Crystal	Case	Theory	Remark	Ea (from the adsorbed state) [eV]	Barrier height measured from the separated reactants [eV]	Reverse barrier from the adsorbed products [eV]
α-cristobalite SiO2(101) with 4.9 single silanols per nm²	reaction O-SiH2(NEt2)* + H2O → O-SiH(NEt2)(OH)* + H2 (co-reactant's ligand exchange; following O-H* + SiH2(NEt2)2 → O-SiH2(NEt2)* + HNEt2; the grafted Si is bonded to one O of the surface), 1.63 nm² cell	HSE06-D3(BJ)//r2SCAN+rVV10 with a ωB97M-V cluster correction	r2SCAN+rVV10 missed its lab check on barriers; a higher saddle may lie on the way	1.78	1.06	1.71